We ran r²SCAN on Ag2AuPS4 in Fmm2, no. 42 and found that its electron DOS effective mass is 0.30 m₀, its effective density of states at the conduction band edge at 300 K is 4.1e+18 cm⁻³, its splitting between the lowest and second-lowest conduction bands is 1.24 eV, its m_h is 1.0 m₀, its density of states effective mass of holes is 1.2 m₀ and its VB effective density of states at 300 K is 3.3e+19 cm⁻³.
We ran HSE06 on Rb2Ag2F7 in P-1 and found that its computed electronic band gap is 1.21 eV.
When Cu2MgMn4(PO4)6 in P1, no. 1 is calculated with r²SCAN+U, the Bader volume averaged over Cu sites is 10.9 Å^3, the Bader volume averaged over Mg sites is 5.0 Å^3, the Bader volume averaged over Mn sites is 8.4 Å^3, the Bader volume averaged over P sites is 2.8 Å^3 and the Bader volume averaged over O sites is 14.8 Å^3.
We ran r²SCAN+U+rVV10 on MnIn3Cl5 in I4/mcm, no. 140 and found that its computed electronic band gap is 2.09 eV.